Simulation summary

1. amorphous InGaZnO4, In atom (with a share of the trapped electrons; neighbours O at 2.07, 2.17 and 2.19 Å; nearest metal Ga at 2.66 Å; 1.62 Å from the defect) at an O vacancy (charge 0; the missing O was bonded to 1 In, 1 Ga and 1 Zn; nearest metals In at 1.6 Å, Ga at 1.7 Å, Zn at 2.2 Å, Zn at 3.0 Å and Ga at 3.6 Å): HSE06 ΔSCF on r²SCAN geometries (remark: not checked against measurements; a learned potential made the glass) In 3d core-level binding energy shift relative to the In average in the defect-free film 0.15 eV